rev-vdW-DF2 gives monoclinic Cu2 S2 Se2 W1 [P2] (uniaxial [010] strain of +3%) a longest distance from Cu to its first shell of neighbours of 2.840 Å.
CHGNet 0.3.0 (machine-learned potential) gives orthorhombic Cu1 Fe1 Pt2 [Pmmm] (+2% strain along [010], no Poisson relaxation) an energy relative to the unstrained cell of 2.772 meV/atom and a uniaxial stress, positive in tension of 3.322 GPa.